Simulation summary

We ran PBEsol ΔSCF on r2SCAN+rVV10 geometries on an N atom (in C4H13N2OSn; bonded to 2 C and Sn; accepting an H bond from O) of the adsorbed product of the step O-Sn(NMe2)3* + H2O → O-Sn(NMe2)2(OH)* + HNMe2 (earlier: Sn(NMe2)4 binds at O-H and loses NMe2 as HNMe2) on hydroxylated bixbyite In2O3(111), with 3.4 bridging OH per nm² (coverage 0.56 per nm²) (remark: not checked against measurements; the product may have lower forms) and found that its ΔEB(N 1s) vs. gas-phase Sn[N(CH3)2]4 (N bonded to 2 C and Sn) is -0.67 eV.
We ran CCSD(T) with measured sublimation enthalpies and rev-vdW-DF2's formation energy of the solid on the reaction TiCl4(g) + 4 Si2H6(g) → TiSi2(s) + 2 SiCl2(g) + 4 H2(g) + 4 SiH4(g) and found that its reaction enthalpy ΔH at T = 298 K is 1.27 eV.
We ran r2SCAN-D4/SMD//B3LYP-D4 on the aqueous cleavage of the Si-As bond of SiH2(OH)-AsH2 (a cluster model of arsenic-doped silicon) by water (helped by NH3) (3 further explicit waters, etchant at 1 mol/L, associative path) (remark: this method missed its lab check) and found that its Gibbs free energy of the reactant complex relative to the separated reactants at 25 °C is 5.6 kJ mol⁻¹, its Gibbs free energy difference ΔG at 25 °C of transition state 1 (Si-O formation accompanied by H transfer) with respect to the sum of the isolated reactants is 43.8 kJ mol⁻¹, its Gibbs free energy of the first intermediate (adduct) relative to the separated reactants at 25 °C is 28.3 kJ mol⁻¹, its ΔG‡(TS2) with respect to the separated reactants for Si–As bond scission at 25 °C is 31.9 kJ mol⁻¹, its ΔG(separated reactants → Int2) at 25 °C, with the bond cleaved and a new substituent on the central atom is -2.0 kJ mol⁻¹ and its ΔG‡ for H transfer via TS3 measured from the separated reactants at 25 °C is 1.1 kJ mol⁻¹.
We ran r2SCAN+rVV10//rev-vdW-DF2 on Si3H8(ads) → SiH3SiH2SiH2(ads) + H(ads) on WSi2(112) (tetragonal, Si termination, Br precoverage 6.4 nm⁻²) (1.24 nm² cell) (remark: the same calculation in rev-vdW-DF2 missed its lab check on clean surfaces' barriers; the layer has a lower arrangement that the search missed; the surface itself rearranges; the layer rearranges into a higher form than its reference, and a lower one may exist; the saddle is mainly another motion than the bond's breaking) and found that its apparent activation energy relative to the gas-phase reactant is 0.64 eV.
We ran HSE06 ΔSCF on r2SCAN+rVV10 geometries on a C atom (in C4H13N2OTi; bonded to 3 H and N; C-N 1.44 Å; one of 2 alike) of the adsorbed product of the step O-Ti(NMe2)3* + H2O → O-Ti(NMe2)2(OH)* + HNMe2 (earlier: Ti(NMe2)4 binds at O-H and loses NMe2 as HNMe2) on amorphous Ta2O5 surface at a coverage of 4.7 OH per nm² (coverage 0.79 per nm²) (remark: not checked against measurements; one small patch, and a learned potential made the glass; the surface is metastable, as it has a lower form; the product may have lower forms) and found that its core-level C 1s binding-energy shift relative to C bonded to 3 H and N in gaseous Ti(NMe2)4, a mean over 8 such atoms is -0.24 eV.
We ran r2SCAN on HSE06 geometries on substitutional gallium on the silicon site complexed with potassium at an interstitial site in quartz (SiO2) in P3221, #154 (charge +1, spin 1/2, about C1 symmetry, nucleus: O with 1 Si at 1.62 Å, 1 Ga at 1.81 Å and 1 K at 2.77 Å, 2.47 Å from the atom with the most spin) (remark: HSE06, which gave the structure, may spread the hole too far; in a test radical the isotropic part was over 25% off the all-electron value) and found that its ¹⁷O A_iso is -35.8 MHz and its anisotropic part b of the ¹⁷O hyperfine interaction (A∥ = a_iso + 2b) is -41.2 MHz.
We ran HSE on Al on B's site next to Si on B's site in h-BN in P63/mmc (at the measured lattice, charge 0, spin 1/2, about C1 symmetry, nucleus: B with 3 N at 1.43 to 1.46 Å, 2.62 Å from the atom with the most spin) and found that its ¹¹B nuclear quadrupole coupling eQV_zz/h is 3.70 MHz, its asymmetry parameter η is 0.01, its Voronoi spin population of the atom is 0.004 electrons and its p-projected spin magnetization within the atom's PAW sphere is 0.001 electrons.
We ran LC-ωPBE-D3(BJ)/SMD//B3LYP-D4 on Ge-H oxidation of Ge(GeH3)F2-H (Ge cluster model) by CH3COOOH(aq) (3 further explicit waters, etchant at 1 mol/L, an alternative to the lowest path found, one-step oxidation) (remark: this method missed its lab check; ωB97M-V's barriers for Ge and SiGe are far above those from measured etch rates) and found that its Gibbs free energy of activation ΔG‡ at 25 °C for the greatest climb from the reactants or any previously reached minimum is 162.3 kJ mol⁻¹.
When an O atom (bonded to 2 In and 1 Ga; 2.51 Å from the defect) at an O vacancy with one H 3.6 Å away (charge -1; as H on metal; the missing O was bonded to 3 In; the metals nearest to the vacant site are Ga at 1.7 Å, In at 1.7 Å, In at 2.3 Å, In at 3.1 Å and In at 3.1 Å) in amorphous In-Ga-Zn oxide (In:Ga:Zn = 3:1:1) is calculated with LAK on r2SCAN geometries (remark: such values missed their lab check; a learned potential made the glass; it may ionize in a larger cell; metals trap two of the electrons, and in HSE06 such forms are almost never as stable as charge +1), the ¹⁷O quadrupolar coupling constant C_Q is 4.20 MHz.
We ran r²SCAN on tin at a substitutional site complexed with lithium at an interstitial site in Ge (at the measured lattice, charge +1, C2v symmetry, atom: the defect's Li, with 9 Ge and 1 Sn as neighbours) and found that its largest principal self-force constant with all other atoms frozen is 3.32 eV/Å², its second-largest eigenvalue of the single-atom Hessian (all other atoms frozen) is 3.17 eV/Å² and its smallest eigenvalue of the on-site force-constant matrix with all other atoms held fixed is 2.92 eV/Å².
When substitutional aluminum on the zirconium site complexed with substitutional gallium on the hafnium site in ordered Hf0.5Zr0.5O2 in Pc, #7 (polar orthorhombic phase, Hf and Zr in alternate (001) planes, charge -1, spin 1/2, about C1 symmetry, nucleus: Zr with 7 O at 2.01 to 2.42 Å, 2.42 Å from the atom with the most spin) is calculated with HSE (remark: this charge is never the stable one; the isotropic part is numerically unsure by about 3 MHz; the isotropic part lacks core polarization), the smallest-magnitude principal value of the ⁹¹Zr hyperfine tensor is 6.38 MHz, the intermediate-magnitude principal value of the ⁹¹Zr hyperfine tensor is 6.77 MHz and the zirconium-91 principal hyperfine coupling (largest in magnitude) is 7.41 MHz.
We ran r²SCAN on a Ga atom (bonded to 4 O; 1.71 Å from the defect) at an O vacancy (charge +2; the missing O was bonded to 3 Ga; nearest metals Ga at 1.7 Å, Ga at 1.9 Å, Ga at 2.5 Å, Ga at 3.3 Å and Zn at 3.3 Å) in amorphous Ga-Zn-O with Ga:Zn = 2:1 (remark: such values missed their lab check; a learned potential made the glass; includes a lasting rearrangement of the glass) and found that its ⁷¹Ga C_Q is 17.3 MHz and its electric field gradient asymmetry parameter is 0.68.
When TaF5 + PH3 → Ta(PH2)F4 + HF (gas-phase protonolysis) is calculated with ωB97X-D3(BJ), the d(Ta-F) for the reacting bond of reactant 1 is 1.85 angstrom, the MBO(Ta–F) for the reacting bond in the first reactant is 1.07, the q_Hirshfeld(Ta) in the first reactant is 1.04 e, the reacting H-P bond distance in reactant 2 is 1.42 angstrom and the H–P Mayer bond order in the second reactant (reacting bond) is 0.98.
We ran r2SCAN ΔSCF on r2SCAN+rVV10 geometries on a Br atom (bonded to Ti; one of 2 alike) of intact adsorbed TiBr4 on adsorbate-free (111) surface of CoSi2 with Si/Co/Si as its top three atomic layers (coverage 0.91 per nm²) (remark: its lab check passed, but had no case like this; partly dissociated, with a bond stretched by over 18%; at best metastable, as a reacted form is lower) and found that its Br 3d5/2 binding energy (referenced to the Fermi level, calibrated to one measured line) is 68.55 eV.
We ran DLPNO-CCSD(T)/CBS//B3LYP-D4 plus ωB97M-V/SMD solvation on the aqueous cleavage of the Si-As bond of SiF3-AsH2 (a cluster model of arsenic-doped silicon) by water (3 further explicit waters, in pure water, associative path) (remark: this method missed its lab check) and found that its Gibbs free energy of the reactant complex relative to the separated reactants at 25 °C is 34.9 kJ mol⁻¹, its Gibbs free energy of the first intermediate (adduct) relative to the separated reactants at 25 °C is 27.1 kJ mol⁻¹, its relative Gibbs energy of the adduct INT2 (25 °C, separated reactants as zero) is 33.1 kJ mol⁻¹, its free-energy change from the separated reactants to the third transition state at 25 °C (breaking of the Si-As bond and transfer of 2 H) is 68.1 kJ mol⁻¹ and its Gibbs free energy of the product complex relative to the separated reactants at 25 °C is -44.4 kJ mol⁻¹.
We ran HSE on substitutional cadmium on the gallium site complexed with substitutional manganese on the gallium site in GaN (charge 0, spin 3/2, about Cs symmetry, nucleus: Ga with 4 N at 1.93 to 2.00 Å, 3.17 Å from the atom with the most spin) (remark: the isotropic part lacks core polarization) and found that its isotropic hf interaction constant a of ⁶⁹Ga is 17.3 MHz and its Ga-69 dipolar hyperfine constant A_dip (A∥ = A_iso + 2A_dip) is 0.84 MHz.
When Y on Al's site next to a vacancy of N in wurtzite AlN in P63mc (charge -1, spin 1, about Cs symmetry) is calculated with r2SCAN on HSE06 geometries (remark: the ground state is unsure), the total spin-up minus spin-down population of the Al atoms is 1.01 electrons, the total spin-up minus spin-down population of the N atoms is 0.50 electrons and the total spin-up minus spin-down population of the Y atoms is 0.49 electrons.
We ran r²SCAN on an O atom (bonded to 4 In; 2.63 Å from the defect) at an O vacancy holding two H (charge +2; as one H on metal and a hydroxyl; the missing O was bonded to 3 In; nearest metals In at 1.9 Å, In at 2.2 Å, In at 2.7 Å, In at 3.1 Å and In at 3.3 Å) in amorphous In-Zn-O with In:Zn = 5:1 (remark: such values missed their lab check; a learned potential made the glass) and found that its ¹⁷O quadrupolar coupling constant C_Q is 1.70 MHz and its electric field gradient asymmetry parameter is 0.59.
When gallium substituted on the Sn sublattice and paired with a neighbouring S vacancy in free-standing 1T-SnS2 monolayer is calculated with r2SCAN+rVV10, the stable defect charge q (EF = midgap) is 1 e.
When a parallel bilayer of Bi2SeTe2 in AbCaB CaBcA stacking (sites lettered from the bottom, anions in capitals) is calculated with LDA (remark: not checked against measurements), the vdW gap d_vdW (atomic plane to atomic plane) is 2.679 angstrom, the rigid-layer shear (C) mode frequency is 16.5 cm-1 and the rigid-layer LBM frequency is 21.9 cm-1.
We ran r2SCAN+rVV10 + harmonic transition-state theory on rescaled r2SCAN geometries and vibrations on migration of the phosphorus interstitial in IrO2 in P42/mnm, #136 (in the fastest direction, along [001], under 1 bar of P2, as if the solution stayed dilute and no compound formed) (remark: not checked against measurements; one saddle of the network is mostly a move of host atoms, with an assumed prefactor; reaching this path from the most stable site may cost more) and found that its log10 permeability in atoms/(m·s) at 100 °C is -22.8, its log10 permeability in atoms/(m·s) at 400 °C is -5.0 and its log10 permeability in atoms/(m·s) at 800 °C is 3.4.
We ran r2SCAN with half a core hole on an O atom (neighbours In at 2.09 Å (which has 6 O), Zn at 2.15 Å (5 O), In at 2.21 Å (6 O), In at 2.29 Å (6 O)) in amorphous indium gallium zinc oxide with an atomic ratio of In:Ga:Zn = 3:1:2 (defect-free, quenched sample 7, 1 eV broadening, energy scale calibrated to ZnO's measured peak) (remark: not checked against measurements; a learned potential made the glass) and found that its O K-edge σ_abs at peak 1 of 3 is 1.14 Mb, its cross section at the 2nd of 3 maxima in the O K-edge NEXAFS is 0.96 Mb and its O K-edge XAS peak height (absolute cross section, 3rd of 3 peaks) is 0.80 Mb.
We ran DD-r2SCAN on an antimony-on-gallium antisite in GaSb (in its lowest form at each charge) (remark: not checked against measurements) and found that its Ω_rel at q = 0 is 24.8 Å³, its strain derivative of the formation energy in charge state 0 under tensile biaxial strain in the (001) plane is -98 meV/% and its strain derivative of the defect formation energy under uniaxial tension along [110], charge state 0 is -48 meV/%.
When Ga on Si's site next to Mg on Si's site in 4H-SiC in P63mc (in its lowest form at each charge) is calculated with HSE (remark: the spin is unsure; not checked against measurements), the formation energy change ΔE_form at the VBM for defect charge -1 and a -1.5% hydrostatic change in cell volume is 262 meV, the formation energy change ΔE_form at the VBM for defect charge -1 and a +1.5% hydrostatic change in cell volume is -260 meV, the change in defect formation energy at -2% biaxial strain in the (001) plane for charge state -1, with the Fermi level at the VBM is 495 meV, the change in defect formation energy at +2% biaxial strain in the (001) plane for charge state -1, with the Fermi level at the VBM is -768 meV, the change in defect formation energy at -1% strain under uniaxial stress along [100] for charge state -1, most favorable orientation, Fermi level at the VBM is 36 meV and the change in defect formation energy at +1% strain under uniaxial stress along [100] for charge state -1, most favorable orientation, Fermi level at the VBM is -180 meV.